{"compound": "F on O's site in amorphous In-Ga oxide (In:Ga = 1:2)", "system": "at an O site originally bonded to Ga at 1.89 Å, Ga at 2.10 Å, In at 2.21 Å, In at 2.24 Å", "method": "r2SCAN", "remark": "a learned potential made the glass; not checked against measurements; one site in one model; may include the glass's own relaxation", "Fermi level, counted upwards from the conduction band minimum, at which the ion takes two electrons and parts into a neutral O vacancy and a distant ion (charge +1) [eV]": 0.75}
{"compound": "F_O in amorphous In-Ga-Zn-O (In:Ga:Zn = 1:1:4)", "system": "O site originally coordinated by two Zn at 1.97 and 1.97 Å and two In at 2.08 and 2.48 Å", "method": "r2SCAN", "remark": "a learned potential made the glass; not checked against measurements; one site in one model", "Fermi level, counted upwards from the conduction band minimum, at which the ion takes two electrons and parts into a neutral O vacancy and a distant ion (charge +1) [eV]": 0.69}